Simulation summary

formula & space group & functional & E$_{form}$ [eV per atom] \\
\hline
AuCuGa2Te3Se & Cm & PBEsol & -0.23 \\